Within HSE06 hybrid DFT, the Cu-B pair (Cu$_{\mathrm{i}}$–B$_{\mathrm{Si}}$) in Si (remark: shallow levels aren't counted) is found to have a charge state stable across the entire band gap of 0 e.